r2SCAN+U, with Eu²⁺ and U = 5 eV run on trigonal Be3CaEuO5 (P3) finished: position of the lowest unoccupied 4f level (r2SCAN+U) = 12.7 eV, r2SCAN+U energy of the highest occupied 4f state = 2.3 eV
the free ion's multiplets run on NaEuS2 (R-3m) finished: effective paramagnetic moment μ_eff of the isolated f-electron ion at 300 K = 3.1 μB
r²SCAN run on LuCo4B4 (P42/n) (remark: the magnetic order is undecided) finished: maximum local magnetic moment = 0.27 μB, saturation magnetization = 0.00 T, spin polarization ratio at the Fermi energy (absolute value) = 0.0 %, E(lowest non-FM order) − E(FM) = -1 meV per magnetic atom
r²SCAN run on orthorhombic B2OsSc (Pnma) finished: modulus of rigidity = 139 GPa, Young's modulus E = 350 GPa
r²SCAN run on tetragonal NaS2Sc (I4_1/amd) finished: E_f = -1.9 eV/atom
HSE run on Lu3YTeSe5 (Cm) finished: calculated Eg^dir = 1.50 eV
r²SCAN run on orthorhombic Al4CeIr (Cmcm) finished: E_f = -0.7 eV/atom
r2SCAN+U run on rhombohedral MnO3Tc (R32) finished: volume = 11 Å^3/atom